Calculated properties

[BEEF-vdW on rev-vdW-DF2 geometries] bare Mo(110), ordered monolayer of the carboxylic acid C12H25NO2 (R-COOH → RCOO* + ½ H2, R = 11-aminoundecyl), 4.77 molecules per nm², 1 per cell (remark: not checked against measurements; a carboxylate has bent over, and binds through its carbon too): reaction energy per molecule (from the uncoated surface and the gas, negative if favourable) = -2.46 eV
[PBEsol] Ta [Im-3m], substitutional Ni (Ta site) at the mixed-character 1/2⟨111⟩ dislocation with 71° between line and Burgers vector, dislocation with b = 1/2⟨111⟩ lying along ⟨111⟩ in the (110) slip plane, defect–image distance 8.5 Å along the line (remark: the same calculation in r2SCAN missed its lab check): binding energy to the dislocation (positive if they attract) = 0.95 eV